r²SCAN gives hexagonal Bi2Sc2TeY (space group P6_3/mmc) a B0 of 63 GPa.